{"formula": "W22N23", "sg": "Cmmm", "xc": "r2SCAN", "formation energy from the elements [eV per atom]": -0.45}
{"formula": "Ba4Ir3Si20", "sg": "Pm-3n, cubic", "xc": "r2SCAN", "formation energy from the elements [eV per atom]": -0.34}
{"formula": "Ir2Te3S", "sg": "P63/mmc", "case": "no spin", "xc": "r²SCAN+rVV10", "formation energy from the elements [eV per atom]": -0.30}
{"formula": "BeCu2HfTe4", "sg": "P-42m, tetragonal", "xc": "HSE06", "formation energy from the elements [eV per atom]": -0.54}
{"formula": "CuGdMg5O12Sr5", "sg": "P2_1/m, monoclinic", "xc": "r2SCAN", "formation energy from the elements [eV per atom]": -2.78}
{"formula": "Ac3GeS2", "sg": "Pmma, orthorhombic", "xc": "r2SCAN", "formation energy from the elements [eV per atom]": -1.89}
{"formula": "Ag3ZnO4", "sg": "R-3m", "xc": "r²SCAN+rVV10", "formation energy from the elements [eV per atom]": -0.35}
{"formula": "KN4Ni20", "sg": "P4/mmm, tetragonal", "xc": "r2SCAN", "formation energy from the elements [eV per atom]": 0.06}
{"formula": "Hf2Os2Pt2Ti", "sg": "I4/mmm, tetragonal", "xc": "r2SCAN", "formation energy from the elements [eV per atom]": -0.85}
{"formula": "SrNb2O6", "sg": "P21/c", "xc": "r2SCAN", "formation energy from the elements [eV per atom]": -3.13}
{"formula": "Al12As4CsRh16", "sg": "P4/mmm, tetragonal", "xc": "r2SCAN", "formation energy from the elements [eV per atom]": -0.94}
{"formula": "CuLiO2", "sg": "R-3m, rhombohedral", "xc": "r2SCAN", "formation energy from the elements [eV per atom]": -1.26}
{"formula": "P2Te3", "sg": "P2_1/c, monoclinic", "xc": "HSE06+D3", "formation energy from the elements [eV per atom]": 0.14}
{"formula": "GeNaSe5Sr5", "sg": "Pm, monoclinic", "xc": "r²SCANh", "formation energy from the elements [eV per atom]": -2.00}
{"formula": "CuO4Se", "sg": "P-1, triclinic", "xc": "r2SCAN", "formation energy from the elements [eV per atom]": -0.68, "lab value": "CuO4Se (phase not stated): formation enthalpy = -480.33 kJ/mol, or -0.82971 eV/atom (single crystal, 298 K, solution calorimetry)"}
{"formula": "In3N2", "sg": "P3m1, trigonal", "xc": "PBEsol", "formation energy from the elements [eV per atom]": 0.05}